Within optB88-vdW//rev-vdW-DF2, SiH$_2$OC(CF$_3$)(CHC(CF$_3$)(O)) adsorbed on the Ir(100) surface (remark: the same calculation in rev-vdW-DF2 missed its lab check) is found to have a formation energy (against H2O(g), CH4(g), SiH4(g), HF(g) and H2(g)) of 5.86 eV.
Within optB88-vdW//rev-vdW-DF2, HCOO on Ru(0001) with 2.9 preadsorbed PF$_3$ per nm² (slab area 1.02 × 10⁻¹⁴ cm² per cell) (remark: the same calculation in rev-vdW-DF2 missed its lab check on clean surfaces) is found to have a formation energy (against H2O(g), CH4(g) and H2(g)) of 0.44 eV and a change in adsorption energy from the clean surface (positive if weaker) of -0.10 eV.